monoclinic WTeMo2O12 [Cm, no. 8] | WC (remark: doubtful: it includes the strain energy of another functional's geometry) | ΔH_f: -1.73 eV per atom
tetragonal LaPd2Sb2 [P4/nmm, no. 129] | PET-OMAD-S (machine-learned potential) | ΔH_f: -0.89 eV per atom
Cd6Hg2SeSTe6 [R3m] | PET-MAD-S 1.6 (machine-learned potential) | ΔH_f: -0.51 eV per atom
orthorhombic K2Na2PCl [Pmn2_1, no. 31] | WC | ΔH_f: -0.90 eV per atom
SnPbSi3CGe4 [Cm] | DFT (PBE) | ΔH_f: 0.32 eV per atom
triclinic ordered Ga2Te1.5S0.5Se [P1, no. 1] | DFT (PBE) | ΔH_f: -0.47 eV per atom
trigonal HfSeTe [P3m1, no. 156], sheet, 1L nanosheet | r²SCAN+D3(BJ) | ΔH_f: -1.18 eV per atom
hexagonal YMn6Sn5Ge [P-6m2, no. 187] | MACE-MPA-0 (machine-learned potential) | ΔH_f: -0.18 eV per atom